First-principles data

Calculations on VBO4 (I-4) with DFT-PBEsol yield a G of 20 GPa and an E of 44 GPa.
With the study of doping limits (r2SCAN+rVV10, against HSE06's band edges), we obtain for Li6LaSb2As (R3m) a Fermi-level limit for hole doping, measured upward from the top of the valence band of -0.65 eV and a CBM energy minus n-type Fermi-level pinning energy of -0.42 eV.
Calculations on Zr3Os2Hg2 (I4/mmm) with DFT-r2SCAN yield a bulk modulus B of 125 GPa.
With DFT-r2SCAN, we obtain for RbBaTa2Nb3O9 (P4mm) a ρ of 7.91 g/cm³, a decomposition energy ΔEd (compound minus competing phases) of 0 meV/atom, an E_coh of 6.71 eV per atom and a Fermi-level density of states of 0.19 per eV per atom.
With r2SCAN+rVV10, we obtain for WCoP(2 1 0) (Pnma) (NSP calculation) an E_surf of 2.4 J m-2.
Calculations on KBa3BiZn2Ge3O14 (P21) (element: O, face: (0 0 1)) with DFT-r2SCAN yield a formation energy of a surface O vacancy of 0.26 eV.
With DFT-r2SCAN, we obtain for BaMgIr (P4/nmm) a volume of 25 A^3/atom.
Calculations on GaAlGeSiSe2 (R-3m) with r2SCAN+rVV10 yield a G of 24 GPa and an E of 60 GPa.
With DFT-r2SCAN, we obtain for the (131) surface of C54 TiGe2 (Fddd) a F adsorption energy (r2SCAN) of -1.99 eV.
Calculations on HfCd (P4/nmm) with DFT-r2SCAN yield a G of 36 GPa and an E of 95 GPa.
Calculations on PbCu2S3 (Cc) with DFT-HSE06 yield a volume of 21 A^3/atom.
Calculations on LaC9(0001) (P-3m1) with r2SCAN+D4 yield an E_surf of 0.2 J m-2.
With DFT-HSE06, we obtain for Sr4SbTe2Br (I4/mmm) a computed E_gap of 1.7 eV.
With DFT-r2SCAN, we obtain for Na3AuO3 (P42/mnm) a bulk modulus B of 47 GPa.
Calculations on In2Se5(1 0 -1) (C2/m) with r2SCAN+rVV10 (remark: perhaps lowered by a distortion) yield an E_surf of 0.2 J m-2.
With DFT-r2SCAN, we obtain for VNi12CuZn2 (P4/mmm) an E_form of -0.1 eV per atom.